rev-vdW-DF2 predicts that the band of the Hf-O stretch of OH bonded to Hf (mixed with the bend of OH bonded to Hf; the lower in wavenumber of 2 such; one mode per cell) at the reacting site before the step Hf-O-H* + SiMe3(NMe2) → Hf-O-SiMe3* + HNMe2 (earlier: HfCl4 binds at O-H and loses Cl as HCl, then H2O replaces the grafted group's Cl with OH, releasing HCl (three times)) on α-cristobalite SiO2(101) with 4.9 single silanols per nm² (1.6 nm² cell) (remark: not checked against measurements; less sure, as it couples to atoms that were held) has an IR intensity per cell with the field normal to the surface of 0.4 km/mol.

r²SCAN+rVV10 gives the band of the wag of AsH2 bonded to Si (one mode per cell) at the reacting site after the step AsH3(g) → AsH2* + H* (at the two atoms of one dimer (bare Si and bare Sn)) on clean Si(001)-2×1 (2.4 nm² cell) (remark: not checked against measurements; the product may have lower forms) an IR intensity per cell with the field normal to the surface of 5.3 km/mol.

rev-vdW-DF2 gives the band of the skeletal bend at C bonded to O and three W (mixed with the W-C stretch of C bonded to O and three W; skeletal bend at W bonded to C, O and 10 W; one mode per cell) at the reacting site after the step Ru(dmbd)(CO)3 → Ru(dmbd)(CO)2* + CO* (dmbd = 2,3-dimethylbutadiene) on pristine W(110) slab (1.1 nm² cell) (remark: not checked against measurements; the product may have lower forms) an IR intensity per cell with the field normal to the surface of 0.0 km/mol.

GGA-PBEsol gives the band of the C-H stretch of CH2 bonded to C and N (the higher in wavenumber of 2 such; one mode per cell) at the reacting site after the step Ge-H* + Hf(NEtMe)4 → Ge-NEtMe* + HfH(NEtMe)3 on H-terminated Ge(100)-(2×1) (one H per dimer atom) (1.3 nm² cell) (remark: not checked against measurements; the product may have lower forms) an IR intensity per cell with the field normal to the surface of 3.2 km/mol.